optB86b-vdW run on A15 Nb3Sn [Pm-3n], -3% biaxial strain in the (110) plane, other dimensions held (remark: doubtful: the cells may differ in a second way, such as a distortion that only some of them made, so their differences needn't come from the stated change) finished: density of states within about 0.2 eV of the Fermi level = 1.274 states/eV per atom
PBEsol run on cubic NiO6SrTaY [F-43m] finished: volume = 12.0 Å³/atom